Q: What does r2SCAN+rVV10//rev-vdW-DF2 give for H2O adsorbed on Ir(211) with an F precoverage of 12.8 nm⁻² (1.09 nm² cell) (remark: the same calculation in rev-vdW-DF2 missed its lab check on clean surfaces; the layer rearranges into a higher form than its reference, and a lower one may exist)?
A: The E_ads (negative if bound) is -1.38 eV and the shift in adsorption energy vs. the clean surface (positive if weaker) is -0.48 eV.

Task: estimate the RPBE//rev-vdW-DF2 result for HI adsorbed on Rh(111) precovered with hexafluoroacetylacetonate at 1.3 per nm² (1.57 nm² cell, hfac: hexafluoroacetylacetonate) (remark: the same calculation in rev-vdW-DF2 missed its lab check on clean surfaces).
Answer: E_ads (negative if bound) -0.24 eV

Q: What does RPBE-D3//r2SCAN+rVV10 give for CO adsorbed on fluorinated hexagonal La2O3(0001) with 15.0 F per nm² (coverage 0.83 per nm², intact) (remark: not checked against measurements; one of several forms of this termination; the surface is metastable, as it has a lower form)?
A: The adsorption energy E_ads (negative = exothermic) is -0.22 eV.

Task: estimate the rev-vdW-DF2//r2SCAN+rVV10 result for SiMe3Cl adsorbed on zinc-blende ZnS(110), with one H2S for each top Zn, a third of them split into SH and H (coverage 0.82 per nm², intact) (remark: not checked against measurements).
Answer: adsorption energy E_ads (negative = exothermic) -0.40 eV

Q: What does rev-vdW-DF2 give for SiH4 adsorbed on Mo(321) precovered with 3.0 (CH3)3CN per nm² (1.67 nm² cell) (remark: this method missed its lab check on clean surfaces; the layer rearranges into a higher form than its reference, and a lower one may exist; an adsorbed state may be short-lived; it may split as it lands; the layer has a lower arrangement that the search missed; the search may have missed a lower arrangement of the layer)?
A: The E_ads (negative if bound) is -1.04 eV.

Task: estimate the RPBE//rev-vdW-DF2 result for an adsorbed iodine atom on a ruthenium (0001) surface already bearing 2.5 acetylacetonate groups per square nanometer (1.59 nm² cell, acac: acetylacetonate) (remark: the same calculation in rev-vdW-DF2 missed its lab check on clean surfaces).
Answer: E_ads (negative if bound) -2.81 eV

Q: What does optB88-vdW//rev-vdW-DF2 give for SiCl4/Si-terminated CoSi2(111) with an Cl precoverage of 9.0 nm⁻² (1.12 nm² cell) (remark: the same calculation in rev-vdW-DF2 missed its lab check on clean surfaces; the surface itself rearranges; may include a further rebuilding of the surface)?
A: The E_ads (negative if bound) is -0.48 eV and the shift in adsorption energy vs. the clean surface (positive if weaker) is 0.03 eV.

Task: estimate the optB88-vdW//rev-vdW-DF2 result for SiH3N(CH3)2 adsorbed on Ni/Si-terminated NiSi(111) precovered with 8.6 CO per nm² (1.16 nm² cell) (remark: the same calculation in rev-vdW-DF2 missed its lab check on clean surfaces; the surface itself rearranges).
Answer: E_ads (negative if bound) -0.64 eV

Task: estimate the r2SCAN+rVV10//rev-vdW-DF2 result for CH3 on Al/Sc-terminated Al3Sc(111) with preadsorbed acac (2.5 nm⁻²) (2.03 nm² cell, acac: acetylacetonate) (remark: the same calculation in rev-vdW-DF2 missed its lab check on clean surfaces).
Answer: E_ads (negative if bound) -1.81 eV

Q: What does HSE06-D3//r2SCAN+rVV10 give for EtOH adsorbed on α-cristobalite SiO2(101) with 4.9 Si-H per nm² (coverage 0.61 per nm², intact) (remark: not checked against measurements)?
A: The adsorption energy E_ads (negative = exothermic) is -0.33 eV.

Task: estimate the rev-vdW-DF2//r2SCAN+rVV10 result for CO on GaN(10-10) with every top Ga capped by one OH and every top N capped by one H (coverage 1.01 per nm², intact) (remark: not checked against measurements; at best metastable, as a reacted form is lower in r2SCAN+rVV10).
Answer: adsorption energy E_ads (negative = exothermic) -0.18 eV

Task: estimate the HSE06-D3//r2SCAN+rVV10 result for BCl3 adsorbed on α-Al2O3(0001) fluorinated to 5.1 terminal (μ1) F and 5.1 bridging F per nm² (coverage 0.73 per nm², intact) (remark: not checked against measurements; at best metastable, as a reacted form is lower in r2SCAN+rVV10).
Answer: adsorption energy E_ads (negative = exothermic) -0.51 eV

Task: estimate the rev-vdW-DF2 result for MoO2Br2 adsorbed on Si-terminated Mo5Si3(110) (remark: this method missed its lab check).
Answer: E_ads (negative if bound) -2.96 eV and formation energy w.r.t. Mo(s) + HBr(g) + H2O(g) + H2(g) -3.59 eV

Task: estimate the r2SCAN+rVV10//rev-vdW-DF2 result for NO adsorbed on Si/Ti-terminated C54-TiSi2(131) (axes a < b < c) (remark: the same calculation in rev-vdW-DF2 missed its lab check).
Answer: E_ads (negative if bound) -3.80 eV and formation energy taking NH3(g), H2O(g) and H2(g) as reference states 0.66 eV

Task: estimate the optB88-vdW//rev-vdW-DF2 result for SiHCl3/Si-terminated NbSi2(10-12) with an Br precoverage of 6.5 nm⁻² (1.53 nm² cell) (remark: the same calculation in rev-vdW-DF2 missed its lab check on clean surfaces; the surface itself rearranges).
Answer: E_ads (negative if bound) -0.46 eV

Task: estimate the r2SCAN+rVV10 result for SiI4 adsorbed on bare monoclinic HfO2(-111) (coverage 0.76 per nm², intact) (remark: not checked against measurements; at best metastable, as a reacted form is lower in r2SCAN+rVV10).
Answer: adsorption energy E_ads (negative = exothermic) -1.10 eV

Task: estimate the rev-vdW-DF2 result for adsorbed SiH3Cl on the silicon-terminated (10-12) surface of TaSi2 already bearing 3.9 N(CH3)2 per square nanometer (1.53 nm² cell) (remark: this method missed its lab check on clean surfaces; a pose with a barely broken bond is lower; an adsorbed state may be short-lived).
Answer: E_ads (negative if bound) -0.32 eV

Q: What does optB88-vdW//rev-vdW-DF2 give for AlHCl2 adsorbed on the Al/Cu-terminated (101) surface of θ-CuAl2 (remark: the same calculation in rev-vdW-DF2 missed its lab check)?
A: The E_ads (negative if bound) is -1.43 eV and the E_form (ref. Al(s), HCl(g), H2(g)) is -3.34 eV.

Q: What does ωB97M-V//r2SCAN+rVV10 give for SiMe3Cl adsorbed on GaAs(100)-(2×2), ending in As-S pairs (coverage 0.78 per nm², intact) (remark: not checked against measurements)?
A: The adsorption energy E_ads (negative = exothermic) is -0.71 eV.

Q: What does HSE06-D3//r2SCAN+rVV10 give for RuCp2 adsorbed on hydroxylated monoclinic ZrO2(001), with 7.5 bridging OH per nm² (coverage 0.93 per nm², intact) (remark: not checked against measurements)?
A: The adsorption energy E_ads (negative = exothermic) is -0.87 eV.

Task: estimate the ωB97M-V//r2SCAN+rVV10 result for atomic N adsorbed on β-Si3N4(0001) with 6.0 Cl and 6.0 NH per nm² (coverage 0.67 per nm²) (remark: not checked against measurements; at best metastable, as a reacted form is lower in r2SCAN+rVV10; a bond of the surface opens).
Answer: adsorption energy E_ads (negative = exothermic) -0.95 eV and adsorption energy with respect to 1/2 N2(g) 4.06 eV

Task: estimate the ωB97M-V//r2SCAN+rVV10 result for GaEt3 adsorbed on fluorinated bixbyite Y2O3(111), with 3.1 bridging F per nm² (coverage 0.52 per nm², intact) (remark: not checked against measurements).
Answer: adsorption energy E_ads (negative = exothermic) -1.99 eV

Q: What does r2SCAN+rVV10 give for CF4 on fluorinated rutile SnO2(110) (4.7 terminal F and 4.7 bridging F per nm²) (coverage 0.78 per nm², intact) (remark: not checked against measurements; depends on the slab's thickness)?
A: The adsorption energy E_ads (negative = exothermic) is -0.25 eV.

Task: estimate the rev-vdW-DF2 result for CoCp(CO)2 adsorbed on Co/Si-terminated CoSi(100) precovered with 5.1 I per nm² (1.56 nm² cell) (remark: this method missed its lab check on clean surfaces).
Answer: E_ads (negative if bound) -0.57 eV and shift in adsorption energy vs. the clean surface (positive if weaker) 1.65 eV

Q: What does r2SCAN+rVV10//rev-vdW-DF2 give for Al(N(CH3)2)3 adsorbed on Al/Ni-terminated NiAl(110) precovered with 3.0 (Cp) per nm² (1.64 nm² cell) (remark: the same calculation in rev-vdW-DF2 missed its lab check on clean surfaces)?
A: The E_ads (negative if bound) is -0.90 eV.

Task: estimate the r2SCAN+rVV10//rev-vdW-DF2 result for SiH2Cl2 adsorbate on the Si-terminated (011) surface of PtSi (axis setting b < a < c) precovered with 15.8 Si atoms per nm² (1.58 nm² cell) (remark: the same calculation in rev-vdW-DF2 missed its lab check on clean surfaces; the search may have missed a lower arrangement of the layer).
Answer: E_ads (negative if bound) -0.43 eV and shift in adsorption energy vs. the clean surface (positive if weaker) -0.03 eV

Task: estimate the HSE06-D3//r2SCAN+rVV10 result for RuCp2 adsorbed on bare rutile GeO2(110) (coverage 0.93 per nm², intact) (remark: not checked against measurements; depends on the slab's thickness).
Answer: adsorption energy E_ads (negative = exothermic) -1.11 eV

Task: estimate the RPBE-D3//r2SCAN+rVV10 result for HBr adsorbate on fluorinated MgO(111), σ(bridging F) = 13.1 nm⁻² (coverage 1.09 per nm², intact) (remark: not checked against measurements).
Answer: adsorption energy E_ads (negative = exothermic) -0.19 eV

Q: What does rev-vdW-DF2//r2SCAN+rVV10 give for HBr adsorbed on monolayer MoSe2 (freestanding) (coverage 0.66 per nm², intact) (remark: not checked against measurements)?
A: The adsorption energy E_ads (negative = exothermic) is -0.18 eV.

Q: What does ωB97M-V//r2SCAN+rVV10 give for SiMe3(NHSiMe3) adsorbed on bare rutile TiO2(110) (coverage 0.87 per nm², intact) (remark: not checked against measurements; depends on the slab's thickness)?
A: The adsorption energy E_ads (negative = exothermic) is -1.51 eV.

Q: What does r2SCAN+rVV10 give for CO adsorbed on bare TiC(100) (coverage 0.82 per nm², intact) (remark: this method missed its lab check)?
A: The adsorption energy E_ads (negative = exothermic) is -1.66 eV.

Task: estimate the rev-vdW-DF2 result for the BCl3 molecule adsorbed on the bare (001) facet of W2N in the tetragonal β-Mo2N structure (coverage 0.68 per nm², intact) (remark: the same calculation in r2SCAN+rVV10 missed its lab check; the surface is metastable, as it has a lower form).
Answer: adsorption energy E_ads (negative = exothermic) -2.57 eV